| formula | symmetry | system | method | result |
|---|---|---|---|---|
| chalcopyrite CuBSe2 | I-42d | -3% biaxial strain in the (001) plane | PET-MAD-S 1.6+D3(BJ) (machine-learned potential) | energy relative to the unstrained cell 13.79 meV/atom; mean in-plane stress, positive in tension -4.572 GPa |
| Ti2S3 | R-3, No. 148 | +3% [11-20] uniaxial strain | DFT (PBEsol) | volume 17.2 Å³/atom |